MgPtAgGa(110) surface (space group F-43m), 11.1 Å slab by HSE06 -> electronic density of states near the Fermi level (within about 0.2 eV) 0.269 states/eV per atom
TaVSi(001) surface (space group Pnma), 7.8 Å slab by HSE06 -> electronic density of states near the Fermi level (within about 0.2 eV) 0.427 states/eV per atom
Hf4NbC2N3(110) surface (space group I4mm), 6.8 Å slab by r2SCAN -> electronic density of states near the Fermi level (within about 0.2 eV) 0.263 states/eV per atom
Mg3Ag3Zn2(010) surface (space group Immm), 11.2 Å slab by HSEsol (remark: doubtful) -> electronic density of states near the Fermi level (within about 0.2 eV) 0.222 states/eV per atom
Ru4RhAl5 (space group P4/m) by r²SCAN+SOC -> electronic density of states near the Fermi level (within about 0.2 eV) 0.657 states/eV per atom
Ru4RhNi (space group P3m1), (11-20) surface, 8.0 Å film by r²SCAN+rVV10 -> electronic density of states near the Fermi level (within about 0.2 eV) 1.445 states/eV per atom
MgTiZn2(110) surface (space group Fm-3m), 6.7 Å slab by HSE12 -> electronic density of states near the Fermi level (within about 0.2 eV) 0.292 states/eV per atom
HoAu2(001) surface (space group I4/mmm), 4.5 Å slab by HSE06 (remark: doubtful) -> electronic density of states near the Fermi level (within about 0.2 eV) 0.518 states/eV per atom
NbW3Mo6(100) surface (space group P2_1/m), 14.9 Å slab by PBEsol -> electronic density of states near the Fermi level (within about 0.2 eV) 0.734 states/eV per atom
MgLaGa2Al(100) surface (space group I-4m2), 4.3 Å slab by r2SCAN -> electronic density of states near the Fermi level (within about 0.2 eV) 0.598 states/eV per atom
Ca3Pt4Ga2 (space group C2/m) by HSEsol (remark: doubtful) -> electronic density of states near the Fermi level (within about 0.2 eV) 0.372 states/eV per atom
Y2Cu6Al (space group P-3m1) by r²SCAN+SOC -> electronic density of states near the Fermi level (within about 0.2 eV) 0.456 states/eV per atom
Fe8Ga (space group I4/mmm) by r²SCAN+rVV10 -> electronic density of states near the Fermi level (within about 0.2 eV) 0.544 states/eV per atom, spin polarisation near the Fermi level -44.51 %, largest atomic spin magnetic moment 2.747 μ_B
TaPtS2Se2 (space group Cm), sheet, 4 layers by rVV10 -> electronic density of states near the Fermi level (within about 0.2 eV) 0.601 states/eV per atom
Co3Si2(10-10) surface (space group P-3m1), 9.7 Å slab by PBEsol -> electronic density of states near the Fermi level (within about 0.2 eV) 0.763 states/eV per atom
W6Ag (space group R-3) by optB88-vdW -> electronic density of states near the Fermi level (within about 0.2 eV) 0.576 states/eV per atom
Co4ZnAl5 (space group P4/mmm), (110) surface, 4.0 Å film by PBEsol -> electronic density of states near the Fermi level (within about 0.2 eV) 1.131 states/eV per atom
WMo10(100) surface (space group C2/m), 9.5 Å slab by HSE06 -> electronic density of states near the Fermi level (within about 0.2 eV) 0.596 states/eV per atom
Bi2AsSe (space group R-3m), (10-10) surface, 10.6 Å film by LDA -> electronic density of states near the Fermi level (within about 0.2 eV) 0.290 states/eV per atom
RhCo (space group I41/amd), (101) surface, 13.0 Å film by r2SCAN -> electronic density of states near the Fermi level (within about 0.2 eV) 0.906 states/eV per atom, spin polarisation near the Fermi level -52.53 %, largest atomic spin magnetic moment 2.315 μ_B
PdAuSb2 (space group P-3m1), (10-10) surface, 11.1 Å film by WC (remark: doubtful) -> electronic density of states near the Fermi level (within about 0.2 eV) 0.470 states/eV per atom
Rh2ZnGe(110) surface (space group Fm-3m), 6.3 Å slab by HSE06 -> electronic density of states near the Fermi level (within about 0.2 eV) 0.354 states/eV per atom
CaHg2(11-20) surface (space group P6/mmm), 7.3 Å slab by BLYP (remark: doubtful) -> electronic density of states near the Fermi level (within about 0.2 eV) 0.729 states/eV per atom
V3CoNi2(110) surface (space group P4/mmm), 7.1 Å slab by r²SCAN+rVV10 -> electronic density of states near the Fermi level (within about 0.2 eV) 1.312 states/eV per atom
Sr2Ag, slab model of the (101) surface, thickness ≈ 10 Å by r2SCAN -> electronic density of states near the Fermi level (within about 0.2 eV) 0.880 states/eV per atom
Zr3As2(001) surface (space group Pnma), 10.1 Å slab by LDA -> electronic density of states near the Fermi level (within about 0.2 eV) 0.819 states/eV per atom
MgMo2Si2(100) surface (space group P4/mbm), 9.9 Å slab by HSEsol -> electronic density of states near the Fermi level (within about 0.2 eV) 0.485 states/eV per atom
HfZrBiSb, (11-20) film, about 10 Å thick, with Pb for the outermost Bi by PBEsol -> electronic density of states near the Fermi level (within about 0.2 eV) 0.716 states/eV per atom
Mg2Sc3Pd4, slab model of the (0001) surface, approximately 9 Å thick, indexed in the ordered unit cell, with Y on the outermost Sc sites by PBEsol -> electronic density of states near the Fermi level (within about 0.2 eV) 0.711 states/eV per atom
BaZrP2 (space group R-3m) by optB86b-vdW -> electronic density of states near the Fermi level (within about 0.2 eV) 0.182 states/eV per atom, ⟨vF⟩ 5.027 10⁵ m/s
La4Sc(101) surface (space group I4/mmm), 10.7 Å slab by PBEsol -> electronic density of states near the Fermi level (within about 0.2 eV) 1.681 states/eV per atom
Ta3VW2 (space group P4/mmm) by r2SCAN -> electronic density of states near the Fermi level (within about 0.2 eV) 1.005 states/eV per atom